Computed values

adsorbate-free cubic-phase TaN(100) with structural distortion, surface Ta atom (bonded to 5 N, and to C of the adsorbate; 0.6 Å below the adsorbate-free surface's top heavy atom) beside intact adsorbed Pt(MeCp)Me3, adsorbate coverage of 0.65 per nm² by r2SCAN ΔSCF on r2SCAN+rVV10 geometries (remark: its lab check passed, but had no case like this; the thin slab distorts; the surface is metastable, as it has a lower form; partly dissociated, with a bond stretched by over 18%; the slab is probably too thin, so it may be 0.4 eV off; its calibration, in a metal, may not carry over) -> Ta 4f7/2 core-level binding energy (CLBE, Fermi-level reference, aligned to one measured peak) 23.99 eV
bare Ta(110), surface Ta atom (bonded to 10 Ta, and to N of the adsorbate; 0.1 Å above the adsorbate-free surface's top heavy atom; one of 2 alike) beside the adsorbed product of the step N2H4 → NHNH2* + H* (N2H4 dissociates at a bond to H), coverage 0.81 per nm² by r2SCAN ΔSCF on r2SCAN+rVV10 geometries (remark: the product may have lower forms) -> Ta 4f7/2 core-level binding energy (CLBE, Fermi-level reference, aligned to one measured peak) 22.03 eV, Ta 4f7/2 CLS relative to the substrate component 0.46 eV, Ta 4f7/2 CLS in the initial-state approximation, relative to the substrate peak 0.56 eV, final-state contribution to the Ta 4f7/2 core-level shift relative to the substrate peak -0.10 eV